Crystal, Case, Functional, Remark, Result
adsorbate-free W(110), "N atom (bonded to C and N, and to W of the surface) of intact adsorbed 1,2,4-triazole, adsorbed at an areal density of 0.88/nm²", r²SCAN+rVV10, -, r(N-C) 1.39 Å; bond length d(N-N) 1.46 Å; bond length between adsorbate N and surface W 2.15 Å; z coordinate relative to the highest non-hydrogen atom of the slab without adsorbate 2.1 Å
adsorbate-free Cu(100), "N atom (bonded to 2 C, and to Cu of the surface) of intact adsorbed pyridine, adsorbed at an areal density of 0.99/nm²", r²SCAN+rVV10, -, r(N-C) 1.37 Å; bond length between adsorbate N and surface Cu 2.02 Å; z coordinate relative to the highest non-hydrogen atom of the slab without adsorbate 2.0 Å
α-cristobalite SiO2(101) with 4.9 single silanols per nm², "N atom (in C6H18HfN3OZn; bonded to 2 C, Zn and Hf) of the adsorbed product of the step Zn-O-H* + Hf(NMe2)4 → Zn-O-Hf(NMe2)3* + HNMe2 (earlier: ZnMe2 binds at O-H and loses Me as CH4, then H2O replaces the grafted group's Me with OH, releasing CH4), coverage 0.61 per nm²", r²SCAN+rVV10, the product may have lower forms, r(N-C) 1.47 Å; r(N-Zn) 2.08 Å; r(N-Hf) 2.17 Å; z coordinate relative to the highest non-hydrogen atom of the slab without adsorbate 2.7 Å
adsorbate-free Ir(111), "N atom (in C2H6N; bonded to 2 C, and to 2 Ir of the surface) of the adsorbed product of the step SiMe3* → SiMe2* + Me* (earlier: SiMe3(NMe2) dissociates at its bond to NMe2), adsorbed at an areal density of 0.98/nm²", r²SCAN+rVV10, the product may have lower forms, r(N-C) 1.47 Å; shortest N–Ir bond length to the surface 2.11 Å; N-Ir bond length to surface (max) 2.15 Å; z coordinate relative to the highest non-hydrogen atom of the slab without adsorbate 1.8 Å
a-HfO₂ with OH coverage of 6.7 nm⁻², "N atom (in C8H25N4Zr; bonded to 2 C and Zr; one of 2 alike) of reacted Zr(NMe2)4 (turned into C8H25N4Zr (with H from the slab, on Hf and O)), adsorbed at an areal density of 0.84/nm²", r²SCAN+rVV10, "one small patch, and a learned potential made the glass; other products may be lower", r(N-C) 1.45 Å; r(N-Zr) 2.10 Å; z coordinate relative to the highest non-hydrogen atom of the slab without adsorbate 2.3 Å
a-Al₂O₃ with OH coverage of 7.2 nm⁻², "N atom (in C6H19AlN3; bonded to 2 C and Al; accepting an H bond from O) of reacted Al(NMe2)3 (turned into C6H19AlN3 (with H from the slab, on Al and O)), adsorbed at an areal density of 0.90/nm²", r²SCAN+rVV10, "one small patch, and a learned potential made the glass; the surface is metastable, as it has a lower form; other products may be lower", r(N-C) 1.45 Å; r(N-Al) 1.81 Å; hydrogen-bond distance to the H of the donor O–H group 1.97 Å; z coordinate relative to the highest non-hydrogen atom of the slab without adsorbate 1.1 Å
bare RuAl(110), "N atom (bonded to 2 C and Si, and to Ru of the surface; one of 2 alike) of intact adsorbed SiMe2(NMe2)2, coverage 1.00 per nm²", r²SCAN+rVV10, -, r(N-C) 1.49 Å; r(N-Si) 1.81 Å; bond length between adsorbate N and surface Ru 2.35 Å; z coordinate relative to the highest non-hydrogen atom of the slab without adsorbate 2.5 Å
pristine p(2×2)-reconstructed Si(100) with buckled dimers, "N atom (bonded to 2 C and Si, and to Si of the surface) of intact adsorbed SiH3(NMe2), adsorbed at an areal density of 0.85/nm²", r²SCAN+rVV10, "at best metastable, as a reacted form is lower", r(N-C) 1.49 Å; r(N-Si) 1.88 Å; bond length between adsorbate N and surface Si 1.94 Å; z coordinate relative to the highest non-hydrogen atom of the slab without adsorbate 1.5 Å
clean (001)-oriented C54 TiSi₂ surface, "N atom (bonded to 2 C and Hf; one of 2 alike) of intact adsorbed Hf(NMe2)4, adsorbed at an areal density of 0.64/nm²", r²SCAN+rVV10, "the thin slab distorts; the surface is metastable, as it has a lower form", r(N-C) 1.45 Å; r(N-Hf) 2.06 Å; z coordinate relative to the highest non-hydrogen atom of the slab without adsorbate 3.6 Å
amorphous InGaZnO4 with 6.9 OH per nm², "N atom (in C8H25N4Zr; bonded to 2 C and Zr; one of 2 alike) of reacted Zr(NMe2)4 (turned into C8H25N4Zr (with H from the slab, on Ga and O)), coverage 0.86 per nm²", r²SCAN+rVV10, "one small patch, and a learned potential made the glass; the surface is metastable, as it has a lower form; other products may be lower", r(N-C) 1.45 Å; r(N-Zr) 2.11 Å; z coordinate relative to the highest non-hydrogen atom of the slab without adsorbate 2.3 Å
TiN(111) with a mixed O/OH termination (O:OH = 2:1) filling all sites of the next N layer, "N atom (in C8H27MoN4; bonded to 2 C and Mo) of reacted Mo(NMe2)4 (turned into C8H27MoN4 (with H3 from the slab, on O)), adsorbed at an areal density of 1.08/nm²", r²SCAN+rVV10, an idealized termination; other products may be lower, r(N-C) 1.45 Å; r(N-Mo) 1.96 Å; z coordinate relative to the highest non-hydrogen atom of the slab without adsorbate 4.2 Å
adsorbate-free Ru(0001), "N atom (bonded to 2 C and Sn, and to Ru of the surface; one of 2 alike) of intact adsorbed Sn(NMe2)4, adsorbed at an areal density of 0.99/nm²", r²SCAN+rVV10, "partly dissociated, with a bond stretched by over 18%; at best metastable, as a reacted form is lower", r(N-C) 1.45 Å; r(N-Sn) 2.46 Å; bond length between adsorbate N and surface Ru 2.13 Å; z coordinate relative to the highest non-hydrogen atom of the slab without adsorbate 2.2 Å
gaseous tris(dimethylamino)arsine (As(NMe2)3), "N atom (bonded to 2 C and As; one of 3 alike), free molecule", r²SCAN+rVV10, -, r(N-C) 1.45 Å; r(N-As) 1.85 Å
"TaN(100) (cubic, clean, distorted)", "N atom (bonded to 2 C and Si, and to Ta of the surface) of intact adsorbed SiMe3(NMe2), adsorbed at an areal density of 0.65/nm²", r²SCAN+rVV10, "the thin slab distorts; the surface is metastable, as it has a lower form; at best metastable, as a reacted form is lower", r(N-C) 1.49 Å; r(N-Si) 1.82 Å; bond length between adsorbate N and surface Ta 2.46 Å; z coordinate relative to the highest non-hydrogen atom of the slab without adsorbate 1.8 Å
β-Si3N4(0001) with 6.0 NH2 and 6.0 NH per nm², "N atom (in C6H18N3Sn; bonded to 2 C and Sn; accepting an H bond from N; one of 3 alike) of the adsorbed product of the step N-H* + Sn(NMe2)4 → N-Sn(NMe2)3* + HNMe2, coverage 0.67 per nm²", r²SCAN+rVV10, the product may have lower forms, r(N-C) 1.45 Å; r(N-Sn) 2.04 Å; hydrogen-bond distance to the H of the donor N–H group 2.39 Å; z coordinate relative to the highest non-hydrogen atom of the slab without adsorbate 2.4 Å
gaseous bis(tert-butylimido)bis(dimethylamido)molybdenum (Mo(NtBu)2(NMe2)2), "N atom (bonded to 2 C and Mo; one of 2 alike), free molecule", r²SCAN+rVV10, -, r(N-C) 1.45 Å; r(N-Mo) 1.97 Å
gaseous tris(dimethylamido)gallium (Ga(NMe2)3), "N atom (bonded to 2 C and Ga; one of 3 alike), isolated molecule", r²SCAN+rVV10, -, r(N-C) 1.44 Å; r(N-Ga) 1.81 Å
gaseous bis(tert-butylimido)bis(dimethylamido)tungsten (W(NtBu)2(NMe2)2), "N atom (bonded to 2 C and W; one of 2 alike), isolated molecule", r²SCAN+rVV10, -, r(N-C) 1.45 Å; r(N-W) 1.97 Å
bare monoclinic ZrO2(-111), "N atom (in C9H24HfN3; bonded to 2 C and Hf, and to Zr of the surface; one of 2 alike) of the adsorbed product of the step Hf(NEtMe)4 → Hf(NEtMe)3* + NEtMe*, coverage 0.75 per nm²", r²SCAN+rVV10, the product may have lower forms, r(N-C) 1.47 Å; r(N-Hf) 2.21 Å; bond length between adsorbate N and surface Zr 2.38 Å; z coordinate relative to the highest non-hydrogen atom of the slab without adsorbate 1.3 Å
adsorbate-free Rh(111), "N atom (bonded to 2 C and Si) of intact adsorbed SiH(NMe2)3, adsorbed at an areal density of 1.01/nm²", r²SCAN+rVV10, "partly dissociated, with a bond stretched by over 18%; at best metastable, as a reacted form is lower", r(N-C) 1.44 Å; r(N-Si) 1.76 Å; z coordinate relative to the highest non-hydrogen atom of the slab without adsorbate 3.6 Å
hydroxylated (0001) slab of hexagonal La₂O₃ (OH coverage: 10.0 nm⁻²), "N atom (in C4H12HfN2; bonded to 2 C and Hf; one of 2 alike) of the adsorbed product of the step O-H* + O-Hf(NMe2)3* → (O)2Hf(NMe2)2* + HNMe2 (earlier: Hf(NMe2)4 binds at O-H and loses NMe2 as HNMe2), adsorbed at an areal density of 0.83/nm²", r²SCAN+rVV10, "one of several forms of this termination; the surface is metastable, as it has a lower form; the product may have lower forms", r(N-C) 1.44 Å; r(N-Hf) 2.10 Å; z coordinate relative to the highest non-hydrogen atom of the slab without adsorbate 2.8 Å
pristine MgO(100), "N atom (bonded to 2 C and Zr, and to Mg of the surface; one of 3 alike) of intact adsorbed Zr(NEtMe)4, adsorbed at an areal density of 0.71/nm²", r²SCAN+rVV10, -, r(N-C) 1.46 Å; r(N-Zr) 2.15 Å; bond length between adsorbate N and surface Mg 2.47 Å; z coordinate relative to the highest non-hydrogen atom of the slab without adsorbate 2.6 Å
gaseous (diethylamino)silane (SiH3(NEt2)), "N atom (bonded to 2 C and Si), free molecule", r²SCAN+rVV10, -, r(N-C) 1.46 Å; r(N-Si) 1.72 Å
pristine AlN(101̄0), "N atom (in C4H12NSi; bonded to 2 C and Si, and to Al of the surface) of reacted SiMe3(NMe2) (split into C4H12NSi (on Al and N) and CH3 (on Al)), adsorbed at an areal density of 1.08/nm²", r²SCAN+rVV10, other products may be lower, r(N-C) 1.49 Å; r(N-Si) 1.87 Å; bond length between adsorbate N and surface Al 2.00 Å; z coordinate relative to the highest non-hydrogen atom of the slab without adsorbate 1.8 Å
adsorbate-free Al(111), "N atom (in C2H6N; bonded to 2 C, and to Al of the surface) of the adsorbed product of the step SiMe3(NMe2) → SiMe3* + NMe2*, adsorbed at an areal density of 0.91/nm²", r²SCAN+rVV10, the product may have lower forms, r(N-C) 1.45 Å; bond length between adsorbate N and surface Al 1.85 Å; z coordinate relative to the highest non-hydrogen atom of the slab without adsorbate 2.4 Å
diamond (carbon), "N interstitial (Nᵢ), charge +1, C2 but nearly C2v symmetry", RPBE at r²SCAN's lattice, -, length of the shortest N–C bond at the defect center 1.262 Å
gaseous trihydrido(trimethylamine)aluminium (AlH3(NMe3)), "N atom (bonded to 3 C and Al), isolated molecule", r²SCAN+rVV10, -, r(N-C) 1.48 Å; r(N-Al) 2.04 Å